When ZrPtO4 (I41md) is calculated with DFT-HSE06, the lowest q = 0 optical phonon frequency ν_opt (minus sign if imaginary) is 102.8 cm^-1.
When V8Rh (I4/mmm) is calculated with DFT-r2SCAN, the lowest q = 0 optical phonon frequency ν_opt (minus sign if imaginary) is 146.0 cm^-1.